1. TbCrO₃ (space group #62): r2SCAN+U shear modulus 106 GPa, modulus of elasticity in tension 271 GPa, negative ratio of transverse to axial strain 0.28, crystallographic density Dx 7.81 g/cc, bulk modulus B 209 GPa, universal elastic anisotropy (AU) 0.16
2. PbLuAuS3 (space group Cmcm): r2SCAN shifted to the HSE06 gap calculated excess of the optical onset over the energy gap 0.64 eV, lowest photon energy with direct absorption coefficient α_dir ≥ 10 μm⁻¹ 2.66 eV, direct contribution to the absorption coefficient at 589 nm 0.00 per μm, photovoltaic efficiency limit of a 0.5 μm film from direct optical transitions 10.9 %
3. FePd₃ (space group #44): r2SCAN meta-GGA interband contribution to ε2 at 0.5 eV 69, interband contribution to ε2 at 0.75 eV 43, interband contribution to ε2 at 1 eV 38, interband contribution to ε2 at 1.25 eV 33, interband contribution to ε2 at 1.5 eV 32, interband contribution to ε2 at 2 eV 24
4. ZrNiIr2 (space group P4/mmm): r2SCAN meta-GGA reflection dip wavelength λ_dip 570 nm, reflectivity at the bottom of the spectral dip 53 %
5. BaAuAl₂Sn (space group #107): r2SCAN meta-GGA C_abs/V of a small sphere in water (400–700 nm) 13 μm²/μm³, C_abs/V of a small sphere in water (700–1350 nm) 6.5 μm²/μm³
6. Gd7LuO12 (space group I212121): r2SCAN meta-GGA K/μ 2.39, speed of sound (longitudinal) 5.34 km s⁻¹, shear wave velocity 2.77 km s⁻¹, Debye-averaged speed of sound 3.10 km s⁻¹, Debye temperature (ΘD) 370 K, lower limit of lattice thermal conductivity 0.97 W/m·K
7. PbPd(IO₃)₄ (space group #1): r2SCAN meta-GGA shear modulus 17.7 GPa, modulus of elasticity in tension 43.3 GPa, negative ratio of transverse to axial strain 0.23, crystallographic density Dx 5.76 g/cc, bulk modulus B 24.5 GPa, universal elastic anisotropy (AU) 1.1
8. CsBaNbS₄ (space group #11): HSE06 hybrid DFT calculated smallest direct gap 3.31 eV, calculated band gap with SOC 3.23 eV
9. Sc₄PtAg₂In (space group #166): r2SCAN meta-GGA cell volume per atom 19.9 Å^3/atom
10. PaV₃O₆ (space group #146): r2SCAN+U number of electrons in occupied 2p states per O atom 4.9, occupied O 2p band centre relative to the VBM -4.88 eV
11. CaMnRhGe2 (space group I-4m2): r2SCAN meta-GGA cell volume per atom 18.0 Å^3/atom
12. NaSbPo₂ (space group #15): r2SCAN+rVV10 absolute value of the nuclear quadrupole coupling constant of antimony 146 MHz, highest-frequency Sb NQR line 39.8 MHz, main component Vzz of the EFG tensor at Po 104 ×10²¹ V/m², ηQ(Po) 0.87
13. RuPt₂Sn₄ (space group #166): r2SCAN meta-GGA Ru 4d partial density of states at the Fermi level per eV per Ru atom 1.10, Pt 5d partial density of states at the Fermi level per eV per Pt atom 0.25, Sn 5s partial density of states at the Fermi level per eV per Sn atom 0.063, Sn 5p partial density of states at the Fermi level per eV per Sn atom 0.24
14. CrMnZn (space group #44): r2SCAN meta-GGA main component Vzz of the EFG tensor at Cr -1.53 ×10²¹ V/m², ηQ(Cr) 0.11, absolute value of the nuclear quadrupole coupling constant of chromium 5.55 MHz, highest-frequency Cr NQR line 2.78 MHz, main component Vzz of the EFG tensor at Mn -1.36 ×10²¹ V/m², ηQ(Mn) 0.61
15. Zr₄W₂Al₃C₃ (space group #15): r2SCAN meta-GGA main component Vzz of the EFG tensor at W -3.64 ×10²¹ V/m², ηQ(W) 0.12
16. TaNbWMn (space group #99): r2SCAN meta-GGA average partial charge on tantalum by Bader partitioning 0.70 e, average partial charge on niobium by Bader partitioning 0.73 e, average partial charge on tungsten by Bader partitioning -0.78 e, average partial charge on manganese by Bader partitioning -0.65 e
17. YPd₁₄Sb (space group #123): r2SCAN meta-GGA 450 nm reflectance 53 %, 550 nm reflectance 59 %, 633 nm reflectance 63 %, 650 nm reflectance 63 %
18. La2NiPdO6 (space group C2/m): r2SCAN+U (remark: elastically unstable) elastic tensor component C46 -38.8 GPa
19. K2TiSi6O15 (space group P-1): r2SCAN meta-GGA valence-band separation Ev1 − Ev2 0.22 eV
20. ErNiGa (space group #62): r2SCAN meta-GGA bulk resistivity times mean free path along the axis where the product is largest 24.3 ×10⁻¹⁶ Ω m²
21. Na₃Pm₂TmSe₆ (space group #12): r2SCAN+rVV10 cell volume per atom 25.8 Å^3/atom
22. YSc₂Cu (space group #63): r2SCAN meta-GGA slope of ln(magnetic moment) vs. ln(volume) -0.03, bulk modulus B 61.3 GPa
23. C19H13CoNO5 (space group C2/c): r2SCAN+rVV10 heat of formation -0.22 eV per atom
24. YAuGa (space group #44): r2SCAN meta-GGA cell volume per atom 20.6 Å^3/atom
25. MnRh₆Zn₅ (space group #65): r2SCAN meta-GGA heat of formation -0.45 eV per atom
26. Sr₃Co₄Si₄ (space group #217): r2SCAN meta-GGA elastic tensor component C11 156 GPa, elastic tensor component C12 29.3 GPa, elastic tensor component C44 47.3 GPa
27. NpP₂BrO₈ (space group #2): r2SCAN meta-GGA magnetic moment at the Np site 1.83 Bohr magnetons
28. B₃AsO₆ (space group #15): r2SCAN shifted to the HSE06 gap static refractive index n(0) 1.76, ε_inf 3.10, real part of the complex refractive index at 589 nm 1.78, optical birefringence (λ → ∞) 0.104, 589 nm birefringence 0.112, Abbe no. 49
29. TiGaGe (space group #63): r2SCAN meta-GGA elastic tensor component C11 212 GPa, elastic tensor component C12 67.3 GPa, elastic tensor component C13 107 GPa, elastic tensor component C22 163 GPa, elastic tensor component C23 59.1 GPa, elastic tensor component C33 234 GPa
30. C₉H₁₃Cl₂N₃O (space group #2): HSE06 hybrid DFT calculated energy band gap 2.80 eV
31. YMnSi₂ (space group #62): r2SCAN meta-GGA heat of formation -0.66 eV per atom
32. Sc2Pt4AlSi (space group Amm2): r2SCAN meta-GGA bulk resistivity times mean free path along the axis where the product is largest 48.3 ×10⁻¹⁶ Ω m²